With HSE12, we obtain for rhombohedral Sr2AsCl in R-3m a calculated lowest direct band-gap energy E_dir of 2.314 eV and a directionally averaged hole effective mass (harmonic mean) of 0.681 m_e. With GFN1-xTB (tight binding), we obtain for cubic ordered InP0.75Sb0.25 in P-43m an atomic volume of 28.2 Å^3/atom. Calculations on triclinic ordered Ge0.5SiSn0.5PbC2 in P1 (ε_[001] = +0.5%, uniaxial) with DFT (PBEsol) yield a lowest Γ-point phonon frequency excluding acoustic modes (imaginary reported as negative) of 84.35 cm^-1. Calculations on tetragonal CuAsO4 in I-4 with mTASK yield a directionally averaged hole effective mass (harmonic mean) of 2.513 m_e.